DFT results

Crystal & Space group & System & Functional & Remark & Result \\
\hline
anatase TiO2 & I41/amd & Ni on Ti's site, charge +2, spin 1, about C2 symmetry, nucleus: Ti with 6 O at 1.81 to 2.16 Å, 2.16 Å from the atom with the most spin, mean of 2 alike & DD-PBE0 on HSE06 geometries & hardly checked against measurements for such a metal; a lower, rearranged state exists & isotropic hyperfine parameter a for ⁴⁷Ti 1.04 MHz; ⁴⁷Ti anisotropic hyperfine coupling b (A∥ = a + 2b) 0.09 MHz \\
hafnon (hafnium orthosilicate) & - & titanium substitutional on hafnium complexed with silicon on the hafnium site, charge -1, spin 1/2, about Cs symmetry, nucleus: Ti with 7 O at 1.97 to 2.21 Å, part of the defect and with the most spin & DD-PBE0 on HSE06 geometries & transition-metal guests' couplings missed their lab check; much of the isotropic part may be the PAW potential's error; the orbital term is left out, and may be large & isotropic hyperfine parameter a for ⁴⁷Ti 44.9 MHz \\
magnesia & Fm-3m, #225 & titanium substitutional on magnesium, charge +1, spin 1/2, about D4h symmetry, nucleus: Ti with 6 O at 2.01 to 2.09 Å, part of the defect and with the most spin & hybrid DFT (HSE06) & transition-metal guests' couplings missed their lab check; much of the isotropic part may be the PAW potential's error; the orbital term is left out, and may be large & isotropic hyperfine parameter a for ⁴⁷Ti 43.8 MHz \\
tetragonal strontium titanium oxide & I4/mcm, #140 & cobalt substitutional on titanium, charge -1, spin 2, about C1 symmetry, nucleus: Ti with 6 O at 1.87 to 2.06 Å, 3.88 Å from the atom with the most spin & r2SCAN on HSE06 geometries & hardly checked against measurements for such a metal; the ground state is unsure; some of the distortion may be the host's own; in a test radical the isotropic part was over 25% off the all-electron value & isotropic hyperfine parameter a for ⁴⁷Ti -1.95 MHz; ⁴⁷Ti anisotropic hyperfine coupling b (A∥ = a + 2b) -0.28 MHz \\
o-hafnium dioxide & Pca21, #29 & titanium substitutional on hafnium, charge -2, spin 1, about C1 symmetry, nucleus: Ti with 7 O at 2.15 to 2.40 Å, part of the defect and with the most spin & hybrid DFT (HSE06) & transition-metal guests' couplings missed their lab check; much of the isotropic part may be the PAW potential's error; the electron may be partly the host's own; the orbital term is left out, and may be large & isotropic hyperfine parameter a for ⁴⁷Ti 42.0 MHz \\
4H-silicon carbide & P63mc, #186 & titanium substitutional on silicon complexed with an oxygen substitutional on carbon, 4H polytype, charge +1, spin 1/2, on the hexagonal site of C and the quasi-cubic site of Si, about Cs symmetry, nucleus: Ti with 3 C at 2.00 to 2.14 Å and 1 O at 2.13 Å, part of the defect and with the most spin & DD-PBE0 on HSE06 geometries & transition-metal guests' couplings missed their lab check; much of the isotropic part may be the PAW potential's error; the orbital term is left out, and may be large & isotropic hyperfine parameter a for ⁴⁷Ti 31.9 MHz \\
monoclinic ZrO2 & P21/c & Ga on Zr's site next to Ti on Zr's site, charge 0, spin 1/2, about C1 symmetry, nucleus: Ti with 7 O at 1.85 to 2.48 Å, part of the defect, 1.96 Å from the atom with the most spin & PBEsol on HSE06 geometries & transition-metal guests' couplings missed their lab check; a lower, rearranged state exists; much of the isotropic part may be the PAW potential's error; the orbital term is left out, and may be large & isotropic hyperfine parameter a for ⁴⁷Ti 3.37 MHz \\
cubic indium sesquioxide & - & titanium substitutional on indium complexed with a carbon substitutional on oxygen, charge +2, spin 1/2, on the In site with 6 O at a mean 2.19 Å, about C1 symmetry, nucleus: Ti with 5 O at 1.97 to 2.07 Å and 1 C at 1.99 Å, part of the defect, 1.99 Å from the atom with the most spin & DD-PBE0 on HSE06 geometries & transition-metal guests' couplings missed their lab check & isotropic hyperfine parameter a for ⁴⁷Ti 3.12 MHz; ⁴⁷Ti anisotropic hyperfine coupling b (A∥ = a + 2b) 1.01 MHz \\